| Compound | Symmetry | System | Method | Remark | d(Ru–Ru) (most elongated Ru–Ru bond, tensile strain ε = 22.5%) [angstrom] |
|---|---|---|---|---|---|
| Ru (ruthenium metal) | P6_3/mmc, no. 194 | in tension along [0001], other stresses relaxed | r2SCAN | past the first instability in r2SCAN | 3.012 |